{"formula": "NbP", "sg": "I41md", "case": "(110) surface, 3.5 Å film", "xc": "PBEsol", "E_surf [J/m^2]": 2.41}
{"formula": "Li4AgCl5", "sg": "I4/mmm", "case": "(100) surface, 3.7 Å film", "xc": "PET-MAD-S 1.6 (machine-learned potential)", "E_surf [J/m^2]": 0.28}
{"formula": "FO₂RbS", "sg": "#11", "case": "(0 0 1) face, film 20.4 angstroms in thickness", "xc": "PBEsol", "E_surf [J/m^2]": 0.07}
{"formula": "B₂FeNi", "sg": "#31", "case": "(1 0 0) face, film 9.2 angstroms in thickness", "xc": "MACE-MPA-0 (machine-learned potential)", "E_surf [J/m^2]": 2.49}
{"formula": "Al₂CoNi", "sg": "#4", "case": "(0 0 1) face, film 13.7 angstroms in thickness", "xc": "PBEsol", "E_surf [J/m^2]": 2.73}
{"formula": "YScInN3", "sg": "I4mm", "case": "(110) surface, 7.0 Å film", "xc": "PBEsol", "E_surf [J/m^2]": 1.01}
{"formula": "Fe2Co5", "sg": "C2/m", "case": "(100) surface, 11.8 Å film", "xc": "EAM (force field)", "E_surf [J/m^2]": 2.20}
{"formula": "CuPt-ordered InGaSb2", "sg": "R3m", "case": "(11-20) surface, 9.1 Å film", "xc": "PBE", "E_surf [J/m^2]": 0.36}